| Formula | Symmetry | System | Theory | Remark | Result |
|---|---|---|---|---|---|
| 1T-hafnium disulfide | No. 164 | Br dopant on a S site (Br$_{S}$), atoms exchanged with reservoirs of the pure elements | r2SCAN+rVV10 with HSE06 band edges | not checked against measurements | formation energy for E$_{F}$ in the middle of the band gap -0.17 eV; stable charge state q at midgap E$_{F}$ 1 e |
| O vacancy occupied by a single H atom in amorphous In$_{2}$O$_{3}$, 150-atom cells | - | - | HSE06 | a learned potential made the glass; not checked against measurements; only 5 of 12 sites gave a value; in r2SCAN it would probably ionise first at some sites | σ(E$_{m}$,min) over sites, metal-bound H → OH, q = +1 0.31 eV |
| a-InGaO (In:Ga = 2:1) | - | In atom (bonded to 7 O; to 6 O without the defect; 3.81 Å from the defect) at interstitial H (charge +1; as a hydroxyl; nearest metals Ga at 2.5 Å, In at 2.7 Å, In at 2.8 Å, Ga at 3.1 Å and In at 3.1 Å) | LAK on r2SCAN geometries | such values missed their lab check, which had only other elements; a learned potential made the glass; includes a lasting rearrangement of the glass | ¹¹⁵In C_Q 146 MHz |
| reaction Cu(acac)* + H* → Cu* + Hacac* on Al/Cu-terminated θ-CuAl2(101) | - | Hacac: acetylacetone (enol), acac: acetylacetonate | optB88-vdW//rev-vdW-DF2 | the same calculation in rev-vdW-DF2 missed its lab check; the surface itself rearranges; a lower path, on which other bonds change too, may exist; an earlier saddle may be higher | activation energy E$_{a}$ (reference: reactants adsorbed separately) 1.66 eV |
| α-Al2O3 | R-3c | Ca on Al's site next to Zr on Al's site, charge +1, spin 1/2, about C1 symmetry, nucleus: Al with 6 O at 1.79 to 2.19 Å, 2.19 Å from the atom with the most spin | DD-PBE0 on HSE06 geometries | the isotropic part lacks core polarization | a$_{iso}$(²⁷Al) -25.2 MHz; ²⁷Al dipolar hyperfine coupling b (A$_{∥}$ = a$_{iso}$ + 2b) 0.56 MHz |
| pristine C54 TiSi$_{2}$(001) | - | surface Si atom (bonded to Si and 4 Ti, and to Ti of the adsorbate; 0.1 Å below the adsorbate-free surface's top heavy atom; one of 2 alike) beside intact adsorbed TiBr4, surface concentration Γ = 0.64 nm⁻² | r2SCAN on r2SCAN+rVV10 geometries | the thin slab distorts; the surface is metastable, as it has a lower form; partly dissociated, with a bond stretched by over 18% | Q$_{Bader}$ of Si (ground state) -0.59 e; final-state Bader charge of Si, including the core-hole charge -1.14 e |
| Ir(acac)3(ads) → Ir(CH$_{3}$C(O)CC(CH$_{3}$)O)(acac)2(ads) + H(ads) on CH$_{3}$-precovered Ir(211) (5.5 CH$_{3}$/nm²) | - | 1.82 nm² cell, acac: acetylacetonate | r2SCAN+rVV10//rev-vdW-DF2 | the same calculation in rev-vdW-DF2 missed its lab check on clean surfaces' barriers | E$_{a}$ from the adsorbed reactant 0.96 eV; difference in gas-referenced transition-state energy between the covered and clean surfaces (covered − clean) 2.84 eV |
| polar orthorhombic (Pca21) HfO2 with La on 6.25% of the cation sites and compensating vacancies on 1.56% of the O sites | - | (111) film at +1% biaxial strain, one quasi-random Hf30La2O63 cell, uniform polarization reversal with oxygen crossing the cation planes, through Pbcm | HSE06 on r2SCAN+rVV10 geometries | not checked against measurements | energy barrier to polarisation reversal, ΔE$_{b}$ 182.1 meV per formula unit |
| gaseous ScH | - | name: scandium monohydride | G0W0@ωB97X-D3(BJ)//ωB97X-D3(BJ) | not checked against measurements; a ground state's spin is unsure; spin-contaminated | E$_{B}$ of occupied level 1 (numbered from the HOMO, degenerate levels grouped) 6.2 eV; E$_{B}$ of occupied level 2 (numbered from the HOMO, degenerate levels grouped) 9.9 eV; E$_{B}$ of occupied level 3 (numbered from the HOMO, degenerate levels grouped) 38.8 eV |
| (111) face of bare rhodium | - | ordered monolayer of the sulfonic acid C18H38O3S (R-SO3H → RSO3* + ½ H2, R = octadecyl) | rev-vdW-DF2 | this kind of calculation missed its lab check | surface density that minimises the energy per adsorbed molecule (3.22, 4.02 and 4.6 compared) 4.60 molecules/nm² |
| solid Re(C5H4NO)(CO)4 (C5H4NO has SMILES [O-]C=C1C=CC=N1) | - | P21/c molecular crystal with 4 formula units in the primitive unit cell | rev-vdW-DF2 | - | density 2.558 g/cc; lattice parameter (unique axis) 10.639 angstrom; lowest optic mode frequency at the Brillouin-zone centre 21 cm⁻¹ |
| amorphous In-Ga oxide (In:Ga = 3:1) | - | O atom (bonded to 3 In; 3.38 Å from the defect) at an O vacancy (charge +2; the missing O was bonded to 3 In; nearest metals In at 2.4 Å, In at 2.6 Å, In at 2.8 Å, In at 2.8 Å and Ga at 2.9 Å) | HSE06 on r2SCAN geometries | such values missed their lab check; a learned potential made the glass | ¹⁷O quadrupolar coupling constant C_Q 4.99 MHz |
| a single Au adatom at a close-packed step of Nb(110) | - | - | PBEsol | the same calculation in r2SCAN+rVV10 missed its lab check on barriers | upper-terrace diffusion barrier (hopping) 0.382 eV; hop barrier for an adatom attached at the step's foot, moving along the step 0.401 eV; E$_{hop}$ for descent over the step (from the upper edge) 0.490 eV; E$_{ES}$ (hopping), descent saddle relative to terrace saddle 0.240 eV; exchange barrier for interlayer transport down the step, measured from the upper-edge site 0.813 eV; Ehrlich–Schwoebel barrier for exchange (step-descent saddle energy minus terrace saddle energy) 0.563 eV |
| ferroelectric orthorhombic hafnium oxide | - | vacancy on the O sublattice paired with a Si dopant on a Hf site (V$_{O}$–Si$_{Hf}$), charge +2, at a 3-fold site of O, C1 symmetry, local vibrational mode: the highest of 2, mainly a stretch of O-Si | r²SCAN | its lab check passed, but had no case like this; the structure may be metastable in r2SCAN | Δω$_{harm}$ (²⁸Si→³⁰Si at defect Si) -7.2 cm⁻¹; ¹⁶O → ¹⁸O isotope shift of the harmonic frequency for an O atom 1.67 Å from the defect Si atom -21.6 cm⁻¹ |
| the transition state of the gas-phase silylation SnCl2 + SiHCl3 → Sn(SiCl3)Cl + HCl | - | singlet path | ωB97X-D3(BJ) | - | length of the breaking Sn–Cl bond 2.68 angstrom; Sn-Cl Mayer bond order (breaking bond) 0.51; length of the breaking H–Si bond 1.89 angstrom; H-Si Mayer bond order (breaking bond) 0.31; forming Sn–Si bond length 2.81 angstrom; Mayer bond order between the bond-forming Sn and Si atoms 0.53 |
| the gas-phase protolysis Nb(CH3)3Cl2 + HCOOH → Nb(HCOO)(CH3)2Cl2 + CH4 | - | - | transition-state theory with Eckart tunneling on ωB97M-V//ωB97X-D3(BJ) | this method missed its lab check on rates | log10(k$_{∞}$/k$_{coll}$) at 100 °C -8.5; log10(k$_{∞}$/k$_{coll}$) at 200 °C -8.1; log10(k$_{∞}$/k$_{coll}$) at 300 °C -7.7; log10(k$_{∞}$/k$_{coll}$) at 400 °C -7.4 |
| Si(001) 2×1 surface without co-adsorbates | - | reaction F* + H* → HF(g) (recombinative desorption) at facing atoms of two dimer rows (Si-F and Si-H), 2.36 nm² supercell | rev-vdW-DF2//r2SCAN+rVV10 | r2SCAN+rVV10 missed its lab check on barriers; a state with two lone dangling bonds may have a lower, spin-polarized form | activation barrier 2.52 eV; reverse barrier from the adsorbed products 0.43 eV |
| first transition state in the aqueous cleavage of the Si-O bond of Si(CH2CH2CF3)(OH)2-OSiH3 (a cluster model of a low-k film or a silane's monolayer) by OH⁻ | - | 3 further explicit waters, etchant at 1 mol/L, associative path; at this point: Si-O forms | B3LYP-D4/C-PCM | - | r(Si–O_leaving) 1.682 angstrom; imaginary-mode frequency ν$_{i}$ (magnitude) 172 cm⁻¹; forming Si–O bond distance 2.396 angstrom; bond angle between the attacking and departing groups 175 deg |
| clean AlN(10$\bar{1}$0) | - | ordered monolayer of the phosphonic acid C6H7O3P (R-PO(OH)2 → RPO3H* + H*, R = phenyl, H* on a surface anion), packing density 2.59 molecules/nm², 2 per supercell | BEEF-vdW on rev-vdW-DF2 geometries | this kind of calculation missed its lab check; such changes were mostly too negative; protons moved, so the layer isn't quite the equation's product | ΔWF upon coating (vacuum-level offset, band bending not included) 0.74 eV |
| hydroxyl-terminated wurtzite ZnO(0001) with bridging OH at a surface density of 5.6 nm⁻² | - | Cl atom (bonded to 2 Zn of the surface) of reacted Cl2 (split into Cl (on Zn) and Cl (on O and Zn)), surface concentration Γ = 0.92 nm⁻² | r2SCAN on r2SCAN+rVV10 geometries | the slab has an unscreened polarization field; other products may be lower | Q$_{Bader}$ of Cl (ground state) -0.68 e; final-state Bader charge of Cl, including the core-hole charge 0.01 e; change in adsorbate Bader electron population from the ground state to the core-hole state (overestimates electron transfer) 0.32 |
| GaAs (gallium arsenide) | - | vacancy on the As sublattice paired with a Mg dopant on a Ga site (V$_{As}$–Mg$_{Ga}$), charge +1, spin 1/2, about C3v symmetry, nucleus: Ga with 4 As at 2.47 to 2.49 Å, 3.82 Å from the atom with the most spin, mean of 3 alike | PBEsol on HSE06 geometries | this charge is never the stable one; not fully relaxed | spin-up minus spin-down electron count in the atom's Voronoi cell 0.006 electrons |
| gaseous Mo(BCl2O)Cl4 | - | - | ωB97M-V//ωB97X-D3(BJ) | - | spin multiplicity M of the ground electronic state 2 |
| BeSe | F-43m | in shear on (111) along [-1-12], other stresses relaxed | r²SCAN | - | Be-Se bond length (most elongated bond of this type) under a shear strain of 31.5% 2.603 angstrom |
| splitting of surface-bound CH$_{3}$CH$_{2}$CH$_{2}$CH$_{2}$ into surface-bound CH$_{3}$CH$_{2}$CH$_{2}$CH and one hydrogen adatom on the molybdenum/silicon-terminated (110) face of tetragonal MoSi$_{2}$ | - | - | optB88-vdW//rev-vdW-DF2 | the same calculation in rev-vdW-DF2 missed its lab check | E$_{a}$ from the adsorbed reactant 0.72 eV |
| reaction 6 MoF5(g) → Mo(s) + 5 MoF6(g) | - | - | ωB97M-V with measured sublimation enthalpies | this method missed its lab check | Δ$_{r}$H(298 K) -0.71 eV |
| single Rh atom adsorbed at the B step edge (triangular microfacet) of Zn(0001) | - | - | transition-state theory on RPBE | the same calculation in r2SCAN+rVV10 missed its lab check on barriers; probably depends on the cell's size; the prefactor is assumed, and may be tenfold off | per-path rate constant for adatom hopping on the terrace at 25 °C 8.4e-06 s⁻¹; per-path rate constant for adatom hopping on the terrace at 100 °C 0.041 s⁻¹; per-path rate constant for adatom hopping on the terrace at 250 °C 720 s⁻¹; per-path rate constant for adatom hopping on the terrace at 400 °C 170000 s⁻¹ |
| p(2×1)-O/W(110) (0.5 ML, threefold hollow) | - | Hf atom (in C6H18HfN3; bonded to 3 N, and to 2 O of the surface) of the adsorbed product of the step Hf(NMe2)4 → Hf(NMe2)3* + NMe2*, surface concentration Γ = 0.88 nm⁻² | RPBE ΔSCF on r2SCAN+rVV10 geometries | its lab check passed, but had no case like this; its calibration, in a metal, may not carry over; the product may have lower forms; less sure for a transition metal in a compound | Hf 4f7/2 binding energy (referenced to the Fermi level, calibrated to one measured line) 15.49 eV |
| H_i close to the Ge(111)–GeO$_{2}$ boundary | - | depth of 1.2 Å in amorphous GeO$_{2}$ from interface 1, 1 O neighbor(s) in charge state +1, 1 O neighbor(s) in charge state -1 | HSE06 | one site in one model; the H stays a proton, with its electrons on the stack's own atoms; this method missed its lab check; includes rebonding | configuration-coordinate difference ΔQ between the +1 and -1 charge states 12.8 amu^½ Å |
| pair of neutral Ta and Pb atoms in vacuum | - | lowest-lying state found, unrestricted orbitals | scalar-relativistic r2SCAN | spin-contaminated, so the true ground state's may differ | net unpaired electron count at an internuclear distance of 1.8 Å 1; net unpaired electron count at an internuclear distance of 2 Å 1; net unpaired electron count at an internuclear distance of 2.2 Å 1 |
| [Au(C$_{3}$H$_{3}$O$_{4}$)(H$_{2}$O)$_{3}$]²⁺ in aqueous solution | - | square planar, singlet, ligand bound by 1 carboxyl O, protonated at carboxyl O; ligand, in any protonation state: malonate | B3LYP-D4/C-PCM with no outer waters | - | Au–O coordination distance for the bound carboxyl group 1.963 angstrom; minimum Au–O(H2O) bond distance 2.008 angstrom; longest Au–OH2 bond length 2.051 angstrom |
| ZrN (zirconium nitride) | No. 225 | Fe_Zr at the (111) CTB with a cation twin plane | r²SCAN | - | m_Fe at the fault-plane nearest site 3.19 μB; magnetic moment of the iron atom at a site remote from the fault plane 3.21 μB |
| 2H-MoTe$_{2}$ (P63/mmc) substitutionally doped with tantalum to 5.4×10²⁰ cm⁻³ (4.17% of the molybdenum sites) | - | layered bulk, periodic dopants (q = 0), undoped r2SCAN+rVV10 cell, w/o SOC | HSE06 on r2SCAN+rVV10 geometries | not checked against measurements; the sampled k-points may miss some valleys | distance of E$_{F}$ below the VB edge (undoped host, equal number of holes, jellium countercharge) 0.146 eV |